Computed values

Calculations on a bilayer of α-In2Se3-type Ga2S3 (fourfold side up) on α-In2Se3-type Ga2S3 (fourfold side down) in AbBcA AcBbA stacking (sites lettered from the bottom, anions in capitals) with optB86b-vdW (remark: not checked against measurements; sensitive to the choice of valence shells) yield an energy relative to AbBcA BaCcB stacking of 74.24 meV per unit cell and an interlayer spacing between the facing atomic planes of 3.726 Å.
Calculations on a bilayer of α-In2Se3 (fourfold side up) on α-In2Se3 (fourfold side down) midway between AbBcA BaCcB and AbBcA CbAaC stacking (at -2% biaxial strain, sites lettered from the bottom, anions in capitals) with LDA (remark: not checked against measurements; a layer's own planes slip at some shifts, so it may keep its form only by symmetry) yield an energy relative to AbBcA BaCcB stacking of 21.60 meV per unit cell and an interlayer spacing between the facing atomic planes of 2.982 Å.
With r²SCAN+rVV10, we obtain for a bilayer of α-In2Se3-type Ga2Se3 (fourfold side up) on α-In2Se3-type Ga2Se3 (fourfold side down) in AbBcA AcBbA stacking (sites lettered from the bottom, anions in capitals) (remark: not checked against measurements) an energy relative to AbBcA BaCcB stacking of 79.56 meV per unit cell and an interlayer spacing between the facing atomic planes of 3.921 Å.